Calculated properties

A Mo substitutional on Al in wurtzite AlN in P6_3mc (1 × 10^20 defects per cm^3, each with charge -1 and 4 unpaired electrons, no scattering by free carriers, mean over crystal directions) was studied in r²SCAN + T-matrix and Boltzmann transport (remark: this method missed its lab check on dopants that give free carriers; leaves out scattering by the defect's spin or reorientation; rough, as an atom is too loosely held to be harmonic), where its κ_lat at 300 K with the defects modeled as pure mass disorder equals 158 W/mK.

Within r²SCAN + T-matrix and Boltzmann transport, Sr on Ga's site in ZnInGaO4 in R3m (ordered model, charge -1, no free-carrier scattering, 1e20 defects/cm³, averaged over directions) (remark: this method missed its lab check on dopants that give free carriers; the defect's scattering is probably a little low; the real, disordered material conducts heat much less well) is found to have a lattice thermal conductivity (T = 300 K, boundary mean free path Λb = 20 nm) of 4.70 W/mK, a lattice thermal conductivity (T = 300 K, boundary mean free path Λb = 100 nm) of 7.59 W/mK and a lattice thermal conductivity (T = 300 K, boundary mean free path Λb = 1000 nm) of 12.4 W/mK.

Within PBEsol (partly with r²SCAN force constants) + T-matrix and Boltzmann transport, a W substitutional on Si in 4H-SiC (polytype 4H, Si k-site, defect charge +1, spin S = 1/2, no carrier-phonon scattering, N_def = 1×10²⁰ cm⁻³, orientational average) (remark: the same calculation in r2SCAN missed its lab check on dopants that give free carriers; the defect's scattering is probably a little low; leaves out scattering by the defect's spin or reorientation; rough, as its electronic state depends on the k-points; the force constants are rough; sensitive to a small gap between the defect's levels) is found to have a κL (300 K, defect IFC perturbation only) of 147 W/mK.

An Au substitutional on Hf in monoclinic HfO2 (charge state -3, off-site Au (interstitial–vacancy-like), free-carrier scattering neglected, defect concentration 1×10²⁰ cm⁻³, directionally averaged) was studied in r²SCAN + T-matrix and Boltzmann transport (remark: this method missed its lab check on dopants that give free carriers; the host's anharmonic force constants fit less well than usual), where its κ_lat at 300 K with the defects modeled as pure mass disorder equals 13.0 W/mK.

A Zn substitutional on Ga in α-Ga2O3 (1 × 10^20 defects per cm^3, each with charge +1 and 2 unpaired electrons, no scattering by free carriers, mean over crystal directions) was studied in HSE06 (partly with r²SCAN force constants) + T-matrix and Boltzmann transport (remark: the same calculation in r2SCAN missed its lab check on dopants that give free carriers; the defect's scattering is probably a little low; leaves out scattering by the defect's spin or reorientation; the change in the bonds probably reaches beyond the atoms calculated), where its lattice thermal conductivity (T = 300 K, boundary mean free path Λb = 20 nm) equals 5.12 W/mK, its lattice thermal conductivity (T = 300 K, boundary mean free path Λb = 100 nm) equals 7.47 W/mK and its lattice thermal conductivity (T = 300 K, boundary mean free path Λb = 1000 nm) equals 10.6 W/mK.

Interstitial Na in bixbyite In2O3 in Ia-3 (charge +1, no free-carrier scattering, 1e20 defects/cm³) was studied in PBEsol (partly with r²SCAN force constants) + T-matrix and Boltzmann transport (remark: the same calculation in r2SCAN missed its lab check on dopants that give free carriers; the defect's scattering is probably a little low), where its κ_lat at 300 K with defect-induced IFC changes alone (defect mass set to zero) equals 11.7 W/mK.